Simulation summary

* RuRh4Pt4, (100) film, about 8 Å thick (on the ordered crystal's own axes): r2SCAN density of states within about 0.2 eV of the Fermi level 1.406 states/eV per atom
* Mn1 Nb2 Pd1(110) slab in P4/mmm, No. 123, film 4.1 angstroms in thickness: r2SCAN mean distance to the nearest neighbour 2.484 Å, distance between the film's outermost nuclei 1.955 Å, shortest distance between two atoms 2.422 Å